Computed values

* rhombohedral Bi3Mn2 (space group R-3c): DFT-PBEsol (remark: without LO-TO splitting) highest phonon wavenumber at q = 0 (without LO–TO splitting) 221 cm-1
* tetragonal Ga2ZnV (space group I-4m2): DFT-PBEsol (remark: without LO-TO splitting) highest phonon wavenumber at q = 0 (without LO–TO splitting) 282 cm-1